Calculations on gaseous TeH(OSiMe3)⁺ (doublet, cation of: hydrido(trimethylsiloxo)tellurium) with ωB97X-D3(BJ) yield a Te-H distance (center to ligand) of 1.668 Å, a Te-O distance of 1.845 Å and a H-Te-O angle of 98 degrees.
Calculations on gaseous TeH(OSiMe3) (name: hydrido(trimethylsiloxo)tellurium) with ωB97X-D3(BJ) yield a Te-H distance (center to ligand) of 1.660 Å, a Te-O distance of 1.945 Å and a H-Te-O angle of 95 degrees.
With PBE0-D3(BJ), we obtain for gaseous TeH(iPr) a Te-H distance (centre to ligand) of 1.659 Å, a Te-C distance (centre to ligand) of 2.171 Å, an intrinsic atomic orbital charge on the central Te of 0.10 e and a Bader charge on the central Te of 0.37 e.
With ωB97X-D3(BJ), we obtain for gaseous TeH(OSiMe3)⁻ (doublet, anion of: hydrido(trimethylsiloxo)tellurium) a Te-H distance (center to ligand) of 1.652 Å, a Te-O distance of 2.466 Å and a H-Te-O angle of 80 degrees.